First-principles data

[r²SCAN] K5AlW6O22 (space group C2): cohesive energy with spin-orbit coupling = 5.84 eV/atom
[r²SCAN+rVV10] KNaPt(CN)4·3H2O (space group Cc, monoclinic): cohesive energy with spin-orbit coupling = 4.62 eV/atom
[r²SCAN] Cl2 Lu2 O7 Ta2 (space group C2/m, monoclinic): cohesive energy with spin-orbit coupling = 6.74 eV/atom
[r²SCAN+rVV10] Li3 S4 Ta1 (space group P-43m, cubic): cohesive energy with spin-orbit coupling = 4.41 eV/atom
[r²SCAN] F6 Ir1 K3 (space group P21/c, monoclinic): cohesive energy with spin-orbit coupling = 3.95 eV/atom
[r²SCAN] Ir1 Li1 Mg1 O4 (space group Imma, orthorhombic): cohesive energy with spin-orbit coupling = 4.77 eV/atom
[r²SCAN] O4 Pt1 S1 (space group C2/c, monoclinic): cohesive energy with spin-orbit coupling = 4.20 eV/atom
[r²SCAN] La2 O6 Pt1 Zn1 (space group C2/m, monoclinic): cohesive energy with spin-orbit coupling = 5.59 eV/atom
[r²SCAN] ZrNi2Pt (space group P4/mmm): cohesive energy with spin-orbit coupling = 5.64 eV/atom
[r²SCAN+rVV10] Cr1 S6 Ta2 (space group C2/m, monoclinic): cohesive energy with spin-orbit coupling = 5.23 eV/atom
[r²SCAN+rVV10] Cl6 Na2 Os1 (space group R-3, rhombohedral): cohesive energy with spin-orbit coupling = 3.36 eV/atom
[r²SCAN] Li1 Lu2 O6 Os1 (space group P21/c, monoclinic): cohesive energy with spin-orbit coupling = 6.17 eV/atom
[r²SCAN+rVV10] C8H26O4Pt2 (space group P-1, triclinic): cohesive energy with spin-orbit coupling = 3.91 eV/atom
[r²SCAN] Al3 Cu1 Hf2 (space group R-3m, rhombohedral): cohesive energy with spin-orbit coupling = 4.96 eV/atom
[r²SCAN+rVV10] C10H10N4PtS4 (space group P-1, triclinic): cohesive energy with spin-orbit coupling = 4.72 eV/atom
[r²SCAN+rVV10] O8 P2 W1 (space group Pnma, orthorhombic): cohesive energy with spin-orbit coupling = 5.72 eV/atom
[r²SCAN+rVV10] Cl7 H15 N6 Ta2 (space group Cmcm, orthorhombic): cohesive energy with spin-orbit coupling = 3.76 eV/atom
[r²SCAN] Al1 Cr1 Hf1 Ru1 (space group F-43m, cubic): cohesive energy with spin-orbit coupling = 5.38 eV/atom
[r²SCAN+rVV10] Os3H2C8O8S2 (space group C2/c, monoclinic): cohesive energy with spin-orbit coupling = 5.86 eV/atom
[r²SCAN] Ca2OsN4 (space group P21): cohesive energy with spin-orbit coupling = 5.06 eV/atom
[r²SCAN] Ir1 Na4 O5 (space group P-1, triclinic): cohesive energy with spin-orbit coupling = 3.97 eV/atom
[r²SCAN] Al1 Co1 Os1 Ti1 (space group F-43m, cubic): cohesive energy with spin-orbit coupling = 5.81 eV/atom
[r²SCAN] La1 Na5 O16 W4 (space group I41/a, tetragonal): cohesive energy with spin-orbit coupling = 5.79 eV/atom
[r²SCAN] Hf1 Mn2 W1 (space group Fm-3m, cubic): cohesive energy with spin-orbit coupling = 4.97 eV/atom